Simulation summary

We ran r2SCAN meta-GGA on an In atom (bonded to 6 O; 3.94 Å from the defect) at an O vacancy (charge +2; the missing O was bonded to 2 In and 1 Zn; nearest metals Zn at 1.5 Å, In at 2.1 Å, Zn at 2.7 Å, In at 2.9 Å and Zn at 3.1 Å) in amorphous InZnO_x (In/Zn = 2/1) (remark: not checked against measurements; a learned potential made the glass; without the cell's charged background, about 0.2 eV higher per unit of positive charge; with the core hole its sign may differ) and found that its ΔEB(In 1s, initial state) with respect to the pristine-film In average is -0.17 eV and its initial-state chemical shift of the In 1s XPS binding energy from the same atom's defect-free value is 0.00 eV.
We ran HSE06 ΔSCF on r²SCAN geometries on Ir_i in α-aluminum oxide in R-3c (charge +1, atom: O with 4 Al at 1.85 to 2.40 Å and 1 Ir at 2.01 Å, 2.0 Å from the defect) (remark: such values missed their lab check) and found that its O 1s BE shift vs. pristine crystal is 0.66 eV.
When Re_i in trimolybdenum silicide in Pm-3n is calculated with PBEsol on r²SCAN geometries (remark: not checked against measurements; it pushes an atom of Si off its site), the heat of solution of Re from bulk rhenium is 7.30 eV.
When [Ca(C6H6O7)(H2O)5] = [Ca(C6H5O7)(H2O)5]⁻ + H⁺ in aqueous solution (ligand, in any protonation state: citrate) is calculated with ωB97M-V/SMD//B3LYP-D4 with no outer waters and a literature proton hydration energy (remark: this method missed its lab check; the method's mean absolute error on like measurements is 4.1 log units), the −log₁₀ Ka (T = 25 °C) is 5.4 and the ΔG°_rxn(25 °C) is 30.7 kJ/mol.
When the reaction O-AlMeCl* + H2O → O-AlCl(OH)* + CH4 (co-reactant's ligand exchange; following O-H* + AlMe2Cl → O-AlMeCl* + CH4; the grafted Al is bonded to one O and one OH of the surface) on amorphous HfO2 with 6.7 OH per nm² (1.19 nm² cell) is calculated with r²SCAN+rVV10 (remark: one patch of a glass that a learned potential made; charges from the smooth valence density), the net Bader charge of the reacting Al at the TS is 2.44 e, the net Bader charge of the reacting C at the TS is -0.60 e, the net Bader charge of the reacting O at the TS is -1.30 e and the net Bader charge of the reacting H at the TS is 0.38 e.
When the aqueous cleavage of the Si-Ge bond of Si(OH)3-Ge(SiH3)3 (a cluster model of SiGe) by water (3 further explicit waters, in pure water, associative path) is calculated with PBE0-D3(BJ)/SMD//B3LYP-D4 (remark: this method missed its lab check; in ωB97M-V/SMD it lies below a neighboring minimum, so is no barrier from that side), the Gibbs energy of activation Δ‡G for TS1 measured from the isolated reactants (formation of the Si-O bond, 25 °C) is 58.5 kJ/mol and the ΔG(TS3, H transfer) vs. separated reactants at 25 °C is 24.2 kJ/mol.
When splitting of RhCl(CO)2* into RhCl(CO)* and CO* on the (211) face of rhodium with preadsorbed chlorine at 5.6 × 10¹⁴ cm⁻² (slab area 1.07 × 10⁻¹⁴ cm² per cell) is calculated with r²SCAN+rVV10//rev-vdW-DF2 (remark: the same calculation in rev-vdW-DF2 missed its lab check on clean surfaces' barriers; the layer rearranges into a higher form than its reference, and a lower one may exist; any barrier to entering the layer is left out; the slab's lower magnetic state isn't used), the transition-state energy relative to the gas-phase reactant is -3.33 eV.
When vanadium (V, which isn't a vacancy) on La's site in hexagonal La2O3 in P-3m1 (net spin 1 μB at charge +3 and 0 μB at charge +2) is calculated with r2SCAN meta-GGA (remark: one charge would lose its carrier to a band; the host itself traps this carrier about as well; this method missed its lab check), the (3+/2+) level relative to the valence band maximum is -0.16 eV and the (3+/2+) level's depth below the conduction band minimum is 4.38 eV.
We ran r2SCAN meta-GGA on an O atom (bonded to 4 In at 2.15 to 2.20 Å) in amorphous InZnO_x (In/Zn = 1/2) (defect-free, quenched sample 4) (remark: such values missed their lab check; a learned potential made the glass) and found that its NQCC C_Q for ¹⁷O is -0.48 MHz and its quadrupole asymmetry parameter η is 0.63.
We ran r²SCAN+rVV10 on the ligand transfer F* + Ga(CH3)3 → CH3* + GaF(CH3)2, which hands CH3 to a top Al atom (originally bonded to 4 F and 2 O) on amorphous AlOF (1.39 nm² cell) (remark: one site of one small amorphous model; the ligand ends on another atom; the starting site has a lower form) and found that its d(C-Al) in the product for the intended bond is 2.86 Å.
When diamond(100)-(2×1), with one H on each dimer atom, after replacing 1.0 H per nm² by Cl (1.01 nm² cell) is calculated with HSE06//r²SCAN+rVV10 (remark: r2SCAN+rVV10 missed its lab check on level shifts), the ΔE_vac vs. the unmodified surface (referenced to the potential deep in the slab) is 0.42 eV.
When V_Al near the Al0.5Ga0.5N/GaN(0001) interface, with the Al0.5Ga0.5N pseudomorphic (1.6 Å into the Al0.5Ga0.5N from interface 1, the Ga face, (0001), of GaN against Al0.5Ga0.5N, at a site bonded to 4 N, Fermi level at the VBM of GaN, against fcc Al) is calculated with HISS (remark: one site in one model; a broken-symmetry spin state; a hybrid's energy for a metal is a doubtful reference; not checked against measurements), the defect formation energy E_f for q = +1 is 8.57 eV.